DFT results

Rb6SrBr8 (R-3); r2SCAN+rVV10; formation energy from the elements -2.06 eV atom⁻¹
RuCrTi2 (P4/mmm); DFT-r2SCAN; formation energy from the elements -0.38 eV atom⁻¹
Am2SiO7C (P-1); DFT-r2SCAN; formation energy from the elements -2.80 eV atom⁻¹
BiInO3 (bismuth indate) (R-3); DFT-r2SCAN; formation energy from the elements -1.49 eV atom⁻¹
C22H18N4O2 (P-1); r2SCAN+rVV10; formation energy from the elements -0.07 eV atom⁻¹
C14H18CoN12O8 (P-1); r2SCAN+rVV10; formation energy from the elements -0.32 eV atom⁻¹
Ga11CuCo4 (P2/m); DFT-r2SCAN; formation energy from the elements -0.18 eV atom⁻¹
Na2MgMn2O6 (C2/m); r2SCAN+U; formation energy from the elements -2.19 eV atom⁻¹
InZnHfMg (Pmmm); DFT-r2SCAN; formation energy from the elements -0.20 eV atom⁻¹
Cr8WTa3 (P3m1); DFT-r2SCAN; formation energy from the elements 0.12 eV atom⁻¹
In2AlAsSe3 (Cm); r2SCAN+rVV10; formation energy from the elements -0.67 eV atom⁻¹
YSc5Ru4 (P4/mmm); DFT-r2SCAN; formation energy from the elements -0.48 eV atom⁻¹